Task: estimate the r²SCAN+rVV10 result for BaCa2SbP [P4mm].
Answer: in-plane electron effective mass m*ab 0.40 m_e and me* along c 1.5 m_e

Q: What does r²SCAN+rVV10 give for C21H14N2O2 [P-1, no. 2]?
A: The me* (20° from [101]) is 2.7 m_e, the me* (11° from [10−1]) is 6.4 m_e and the electron effective mass at 11° from the normal to the ac plane is 31 m_e.

Task: estimate the r²SCAN+U result for TlCrMo2O8 [P-3m1, no. 164].
Answer: in-plane electron effective mass m*ab 1.5 m_e and me* along c 22 m_e

Q: What does r²SCAN give for RbBe2InF8 [C2/m, no. 12]?
A: The electron effective mass along [010] is 0.76 m_e, the a-axis electron effective mass is 0.84 m_e and the effective mass of electrons along the ab-plane normal is 1.4 m_e.

Task: estimate the r²SCAN+rVV10 result for C7H12AgBrN2O7S [P-1].
Answer: a-axis electron effective mass 2.0 m_e

Q: What does r²SCAN+rVV10 give for C7H9N2NaO6 [P-1, no. 2]?
A: The electron effective mass at 4° from the a axis is 20 m_e.

Q: What does r²SCAN+rVV10 give for Rb3Dy3HfS8 [R-3m, no. 166]?
A: The in-plane electron effective mass m*ab is 0.50 m_e and the me* along c is 1.2 m_e.

Q: What does r²SCAN+rVV10 give for C3H10N2O5 [Pna21, no. 33]?
A: The a-axis electron effective mass is 2.1 m_e, the me* along c is 11 m_e and the electron effective mass along [010] is 12 m_e.